Crystal; Case; Functional; Remark; Dissociation energy for release of a free F atom, defect charge q = -1 in both initial and final states [eV]; Fluorine binding energy referenced to the isolated atom (Fermi energy at the center of the GaN bandgap, positive if favorable) [eV]; Eb vs. free F atom (EF = Ec of GaN, > 0 if bound) [eV]
an N dangling bond (backed by two Si) with added F near the interface of Si3N4 on the polar faces of GaN; 2.7 Å into the amorphous Si3N4 from interface 1, the Ga face, (0001), of GaN against Si3N4; HISS; "one site in one model; the site was built around H, so may be tight; a lower structure may be missing; the passivant doesn't stay bonded at the defect; the defect moves or rebonds away from this site; not checked against measurements"; 2.21; 2.21; 3.91